Simulation summary

compound	space group	theory	net magnetization [μB/atom]
beta-KBiSe$_{2}$	-	r2SCAN+rVV10	0.00
HgSi2O4	R-3m	r²SCAN	0.00